Task: estimate the DFT-r2SCAN result for Li3NbS2Se2 (Cmm2) (+1.6% biaxial strain parallel to (100)).
Answer: electron effective mass m* 1.82 m_e